DFT results

We ran r2SCAN on the strontium gold germanide SrAu₂Ge₂ (I4/mmm, No. 139) and found that its width of the hyperbolic range of photon energy is 0.00 eV, its chroma C* is 7, its lightness L* is 74, its redness a* is -2, its yellowness b* is -7 and its least plasma energy over polarisations is 5.17 eV.

We ran r2SCAN, from the optical spectrum on the lithium copper titanium oxide LiCuTi₂O₃ (P4/mmm, No. 123) (wavelength: 633, thickness: 10) and found that its plasma energy of the free electrons is 4.31 eV.